Calculated properties

Q: What does r²SCAN+rVV10//rev-vdW-DF2 give for the reaction 3 Ir(EtCp)(cod)(g) + 5/2 Si2H6(g) → Ir3Si5(s) + 3 cyclo[C(CHCH3)CHCHCHCH](g) + 3 CHCCCH(g) + 6 C2H2(g) + 18 H2(g) (cod: 1,5-cyclooctadiene) (remark: this method missed its lab check, putting depositions too far uphill)?
A: The electronic reaction energy is 28.38 eV, the reaction free energy with each gas at 1 bar (200 °C) is 7.72 eV, the reaction free energy with each gas at 1 bar (300 °C) is 4.14 eV and the reaction free energy with each gas at 1 bar (400 °C) is 0.52 eV.

Task: estimate the HSE06 on r²SCAN geometries result for an O atom (bonded to 2 In and 1 Ga at 1.84 to 2.30 Å) in amorphous In-Ga-Zn-O (In:Ga:Zn = 2:2:1) (sample 1, generated by quenching, no defect introduced) (remark: such values missed their lab check; a learned potential made the glass).
Answer: quadrupole coupling C_Q of ¹⁷O 5.38 MHz

Q: What does PBEsol give for the band of the O-H stretch of OH bonded to Ge (one mode per cell) at the reacting site after the step O-H* + Hf(NEtMe)4 → O-Hf(NEtMe)3* + HNEtMe on germanium (100)-(2×1) surface with one OH group and one hydrogen atom per dimer and the groups lined up on one side of the row (supercell cross-section 1.3 nm²) (remark: not checked against measurements; the product may have lower forms)?
A: The infrared intensity (per cell, field normal to the surface) is 4.8 km/mol.

Task: estimate the optB88-vdW//rev-vdW-DF2 result for the reaction of adsorbed acac with adsorbed O to give adsorbed CH$_3$C(O)CHC(CH$_2$)O and OH on Ru(10$\bar{1}$5) (acac: acetylacetonate) (remark: not checked against measurements).
Answer: reaction energy (each species adsorbed separately) 0.11 eV